At the BEEF-vdW level, rhombohedral HfAl2N2 (space group No. 166) (remark: without LO-TO splitting) shows a highest zone-center phonon of 489 cm⁻¹.

According to MACE-MPA-0 (machine-learned potential), monoclinic NbCaBa2Se6 (space group No. 12) (remark: doubtful: it relaxed to a cell whose proportions differ from the given one's by over 8%; without LO-TO splitting) has a highest zone-center phonon of 211 cm⁻¹.